Calculated properties

Within rev-vdW-DF2, CH3CH(CH3)OH(ad) → CH3CH(CH3)O(ad) + H(ad) on Cp/Ru(0001) (Cp precoverage 1.9 × 10¹⁴ cm⁻²) (1.59 nm² cell) is found to have a d_TS(O-H), breaking bond of 1.41 Å, a magnitude of the imaginary frequency at the transition state in the rigid-slab approximation of 1173 cm-1, a q_Bader(ads) at the TS of -0.40 e and a ΔZPE‡ (forward) of -0.23 eV.